According to r2SCAN meta-GGA, YbRu₂Ge₂ (I4/mmm) has a K of 129 GPa.